{"compound": "Ge5 Si7", "space_group": "P3m1", "method": "PBE+D2", "directionally averaged hole effective mass (harmonic mean) [mₑ]": 0.177}
{"compound": "Ga3 Gd1 O6", "space_group": "R3", "method": "r2SCAN", "remark": "doubtful", "directionally averaged hole effective mass (harmonic mean) [mₑ]": 3.013}
{"compound": "As1 Cd1 I1 Zn1", "space_group": "P3m1", "method": "PBEsol+D3(BJ)", "directionally averaged hole effective mass (harmonic mean) [mₑ]": 0.141}
{"compound": "Ca3 Mn2 O8", "space_group": "R-3m", "method": "PBEsol+U", "directionally averaged hole effective mass (harmonic mean) [mₑ]": 1.845, "maximum local spin moment [Bohr magnetons]": 1.863}
{"compound": "Au1 Sc1 Se2", "space_group": "P3m1", "method": "r2SCAN", "remark": "doubtful: the gap is so narrow that the bands may be inverted", "directionally averaged hole effective mass (harmonic mean) [mₑ]": 0.090}
{"compound": "rock-salt SrSe", "space_group": "Fm-3m", "system": "+2.4% uniaxial strain along [001]", "method": "PBE+D3(BJ)", "directionally averaged hole effective mass (harmonic mean) [mₑ]": 0.425, "energy relative to the unstrained structure [meV/atom]": 5.147, "uniaxial stress (+ tensile, − compressive) [GPa]": 2.190}
{"compound": "K1 La1 O6 Sn2", "space_group": "P4/mmm", "system": "-1% biaxial strain in the (110) plane", "method": "r2SCAN+rVV10", "remark": "doubtful", "directionally averaged hole effective mass (harmonic mean) [mₑ]": 1.865}
{"compound": "C2 Sn1 Zr1", "space_group": "P-4m2", "method": "WC", "directionally averaged hole effective mass (harmonic mean) [mₑ]": 0.552}